DFT results

Q: What does HSE06 + spin-orbit coupling give for the junction between Zn0.625Cd0.375S0.5625Se0.4375 and In0.125Al0.875As0.6875P0.3125, coherently strained to (110)-oriented Ge (remark: this method failed a lab check: barrier for electrons)?
A: The electron barrier from the first layer into the second is 0.401 eV.

Q: What does r2SCAN+rVV10 give for the AlF3(01-12)/ZnV2O6(001) interface?
A: The work of separation is 1.32 J/m², the shortest distance across is 1.84 Å and the interface dipole is 3.46 eV.

Task: estimate the r2SCAN+rVV10 with HSE06 band edges result for Ca(111) on KCl(001) (rock salt structure).
Answer: electron barrier 1.14 eV

Q: What does r2SCAN+rVV10 give for the In(110)/GaP(100) interface (remark: this method failed a lab check: work of separation)?
A: The work of separation is 1.42 J/m².

Task: estimate the r2SCAN+rVV10 with HSE06 band edges result for a film of InAs(100) on Cu2ZnSiTe4(001).
Answer: valence offset (film less substrate) 0.519 eV and conduction offset (film less substrate) -0.0685 eV

Q: What does r2SCAN+rVV10 give for the Mg(10-10)/TiRe(100) interface?
A: The work of separation is 3.73 J/m², the shortest distance across is 2.75 Å and the contact potential is -0.947 eV.

Task: estimate the r2SCAN+rVV10 result for the CaO2H2(0001)/ZnO(0001)B interface, coincidence cell 3.
Answer: work of separation 1.24 J/m², shortest distance across 1.00 Å and interface dipole -1.64 eV

Task: estimate the r2SCAN+rVV10 with HSE06 band edges result for a film of RbF(100) on AlInN2(100) [wurtzite (11-20)].
Answer: valence offset (film less substrate) -6.30 eV and conduction offset (film less substrate) -1.07 eV

Task: estimate the r2SCAN+rVV10 result for Ag(001) on In2O3(11−20) (corundum structure) (remark: this method failed a lab check: a work of adhesion's change between two substrates).
Answer: work of separation 1.17 J/m², work of adhesion (at most twice the metal's surface energy) 1.17 J/m² and contact angle 95.6 degrees

Task: estimate the DFT (r2SCAN) result for Sc3YO6 [P2_1/m, No. 11].
Answer: work of adhesion to Ag(001) by r2SCAN 0.52 J/m², energy of the interface with Ag(001) by r2SCAN 1.68 J/m² and wetting ratio with Ag(001) by r2SCAN 0.26

Task: estimate the DFT (r2SCAN) result for the Heusler MnFe2Si(100) surface.
Answer: surface energy 2.23 J/m2

Task: estimate the DFT (r2SCAN) result for MoYN3 [C2/c, No. 15].
Answer: energy given off on taking up solid Cu 0.00 eV per Cu atom and mass that the first step takes up as Cu 0.0 %